{"formula": "V_N–H pair near the Al2O3/GaN(0001) heterointerface", "case": "depth 0.9 Å in the GaN, N-polar (000-1) face against Al2O3, interface 2", "xc": "r²SCAN", "remark": "one site in one model; includes a wider rearrangement of the stack; not checked against measurements", "H trapping energy relative to the H interstitial 5.1 Å into GaN (positive = bound), EF = EC of GaN [eV]": 1.27}
{"formula": "Ga DB (N_3 back-bonds) with added H near the Al2SiO5/GaN(0001) interface", "case": "depth 0.8 Å in the GaN, Ga-polar (0001) face against Al2SiO5, interface 1", "xc": "HSE", "remark": "one site in one model; a lower structure may be missing; a form with H as a separate proton is probably lower; not checked against measurements", "Eb,H (positive if bound) w.r.t. interstitial H 5.1 Å into GaN at EF = EV(GaN) [eV]": -2.71}